We ran HSE06-D3(BJ)//r2SCAN+rVV10 on the reaction O-H* + Ru(EtCp)2 → O-Ru(EtCp)* + EtCpH (Ru(EtCp)2 = bis(ethylcyclopentadienyl)ruthenium) on 4H-SiC(0001) with 1 ML of OH (one atop each surface Si) (supercell area of 0.98 nm²) (remark: not checked against measurements; on the hexagonally stacked one of this polytype's two terraces) and found that its reaction energy between isolated reactants and isolated products is 1.53 eV.
We ran r²SCAN on Cu7Cd4As (Pnnm) (after r2SCAN structural relaxation, unit cell with c < a < b) and found that its ballistic conductance per unit area across the (111) plane is 0.433 ×10¹⁵ S/m².
We ran RPBE on a single Ir adatom on Ir(111) with a 3:1 Ir:Pt mixed surface layer (remark: the same calculation in r2SCAN+rVV10 missed its lab check on metal adatoms; the added element's arrangement is assumed) and found that its adsorption energy referenced to the isolated gas-phase atom (negative if bound) is -4.839 eV.
We ran transition-state theory on ωB97M-V//r2SCAN+rVV10 on the reaction O-H* + AlMe2(OiPr) → O-AlMe(OiPr)* + CH4 (AlMe2(OiPr) = isopropoxodimethylaluminium) at a full inhibitor layer of acetic acid (bound by AcOH + OH* → C2H3O2* + H2O; 5.4 per nm²), less one molecule per cell, on amorphous Al2O3 with 7.2 OH per 100 Å² of surface (cell footprint 1.11 nm², gas pressure set to 10 Pa) (remark: not checked against measurements; one patch of a glass that a learned potential made; the reference layer relaxed to a lower form; the slab has a lower form; with estimated vibrations) and found that its log10(r_net / s⁻¹) per site at 150 °C, competing reactions neglected is -4.9, its log10(r_net / s⁻¹) per site at 250 °C, competing reactions neglected is -2.3 and its log10(r_net / s⁻¹) per site at 350 °C, competing reactions neglected is -2.5.
We ran optB88-vdW//r2SCAN+rVV10 on the reaction O-H* + Zr(NMe2)4 → O-Zr(NMe2)3* + HNMe2 (Zr(NMe2)4 = tetrakis(dimethylamido)zirconium) at a full inhibitor layer of acetic acid (bound by AcOH + OH* → C2H3O2* + H2O; 4.5 per nm²), less one molecule per cell, on hydroxylated monoclinic ZrO2(-111), with 4.5 bridging OH per nm² (1.33 nm² cell) (remark: not checked against measurements; an unconfirmed saddle) and found that its apparent barrier (transition state vs. separated reactants) is -1.25 eV, its transition-state energy relative to the adsorbed state is 0.04 eV and its increase in TS energy caused by the inhibitor, relative to the uninhibited surface, each at its best site is 1.09 eV.
When an inhibitor layer of trichloro(propyl)silane (bound by Si(nPr)Cl3 → SiC3H7* + 3 Cl*) on bare Mo(110) (1.54 nm² cell) is calculated with r2SCAN+rVV10 (remark: this method missed its lab check on layers' densities and losses; the first product reacted further), the ΔE_rxn per added molecule, 0 → 0.7 nm⁻² is -6.06 eV, the ΔE_rxn per added molecule, 0.7 → 1.3 nm⁻² is -5.85 eV and the ΔE_rxn per added molecule, 1.3 → 2 nm⁻² is -4.73 eV.
When fluorine replacing oxygen complexed with the fluorine interstitial in InGaZnO4 (P2/m) (Ga and Zn ordered in rows, charge +1, spin 1/2, on the O site with 2 Ga and 2 Zn at a mean 1.99 Å, about C1 symmetry, nucleus: F with 1 Ga at 1.83 Å, part of the defect, 4.05 Å from the atom with the most spin) is calculated with HSE06 (remark: in a test radical the isotropic part was over 25% off the all-electron value), the isotropic part of the fluorine-19 hyperfine coupling is -1.77 MHz and the ¹⁹F axial hyperfine parameter (A∥ − a_iso)/2 is 1.20 MHz.
We ran HSE06 on the titanium interstitial in baddeleyite-type HfO2 (total magnetic moment 1 μB for q = +1 and 0 μB for q = 0) (remark: the spin is unsure; the host also self-traps holes; such values missed their lab check) and found that its luminescence band width at 0 K for capture of a hole by the defect with charge 0 is 0.46 eV.
We ran LDA on a rutile-type TiO2–SnO2 superlattice with (001) interfaces (1 and 1 cation planes in turn, stress-free, space group Cmm2, the ideal rutile cell's axes a ≤ b, single domain at 0 K and fixed strain) (remark: the same calculation in r2SCAN+rVV10 missed its lab check; the cell is polar, so this may be a frozen ferroelectric's response; undoped rutile TiO2 comes out much too soft) and found that its average static dielectric constant is 43.4, its out-of-plane static relative permittivity is 86.0, its static k-value in the a direction is 22.1, its b-axis static k value is 22.1 and its static dielectric constant along c is 86.0.
We ran r2SCAN+rVV10 on the reaction La-O + H2O → La-OH + H-O of one molecule with one La-O bond in a-LaAlO3 (at one 2.22 Å bond picked for a low transition state and for a low product, with the attacked La bonded to 6 O, and the leaving O to 3 La at angles of 118° and 127° to the bond, before the molecule comes) (remark: a learned potential made the glass) and found that its QTAIM charge of the attacked La center is 2.17 e and its Bader charge on the leaving O atom is -1.34 e.
When gaseous SnH3(NHtBu) (name: (tert-butylamido)trihydridotin) is calculated with r2SCAN-D4//ωB97X-D3(BJ) (remark: not checked against measurements), the vertical IP is 8.12 eV and the adiabatic ionization energy is 7.53 eV.
When an O atom (bonded to 2 In and 1 Ga; 3.86 Å from the defect) at interstitial H (charge +1; as a hydroxyl; nearest metals In at 2.4 Å, In at 2.8 Å, In at 2.8 Å, In at 2.9 Å and Ga at 3.0 Å) in non-crystalline In–Ga–Zn oxide with [In]:[Ga]:[Zn] = 4:1:1 is calculated with HSE06 on r2SCAN geometries (remark: such values missed their lab check; a learned potential made the glass), the NQCC C_Q for ¹⁷O is 5.27 MHz.